- 4H-tin disulfide, As-for-S substitution (AsS) (site 1 of 2), 25% As: PBE+D3(BJ) length of lattice vector a 3.613 Å, unit cell dimension c 12.13 Å, average distance from the dopant site to its 3 nearest neighbors 2.804 Å, volume change per atom 1.595 %
- indium aluminum oxide InAlO3 (#12): PBE length of lattice vector a 13.03 Å, unit-cell parameter b 3.196 Å, unit cell dimension c 5.979 Å
- SnPtSe4 (P-3m1), Al substituting for Sn, 1 in 4: rev-vdW-DF2 length of lattice vector a 3.811 Å, unit cell dimension c 10.73 Å, average distance from the dopant site to its 6 nearest neighbors 2.607 Å, volume change per atom -3.407 %
- gallium aluminum phosphide GaAl2P3 (#44): PBE length of lattice vector a 3.895 Å, unit-cell parameter b 11.68 Å, unit cell dimension c 5.504 Å, mass density 2.873 g/cm^3, average nearest-neighbor distance 2.383 Å, minimum interatomic distance 2.381 Å
- Si4Ge3C (#215), P-for-Ge substitution (PGe), 1 in 24: LDA length of lattice vector a 5.187 Å, average distance from the dopant site to its 4 nearest neighbors 2.308 Å, volume change per atom -0.381 %
- rock-salt SrS (Fm-3m), Cl substituting for S, 1 in 16: PBE length of lattice vector a 6.048 Å, average distance from the dopant site to its 6 nearest neighbors 3.123 Å, volume change per atom -0.402 %
- rutile vanadium dioxide: PBEsol length of lattice vector a 4.538 Å, unit cell dimension c 2.805 Å, mass density 4.769 g/cm^3, average nearest-neighbor distance 1.906 Å, minimum interatomic distance 1.906 Å; vs experiment: a = 4.53, c = 2.869 Å (rutile, high-temperature tetragonal phase), density = 4.65 g/cm³ (tetragonal, theoretical density)
- rhombohedral tungsten disulfide: PBE+D3(BJ) length of lattice vector a 3.157 Å, unit cell dimension c 18.12 Å, mass density 7.894 g/cm^3, average nearest-neighbor distance 2.407 Å, mean interlayer distance 6.041 Å; vs experiment: a = 3.162, c = 18.5 Å (3R), density = 7.73 g/cm³ (3R)